Within EAM (force field), Pt8 Ta1 [I4/mmm] (under uniaxial strain of -0.8% in the [100] direction) (remark: without LO-TO splitting) is found to have a highest zone-center phonon frequency of 147 cm⁻¹.
S1 Se2 Te1 Zn4 [I-42m] (under uniaxial strain of -2% in the [001] direction) was studied in r2SCAN0+SOC, where its volume equals 23.1 Å³ per atom.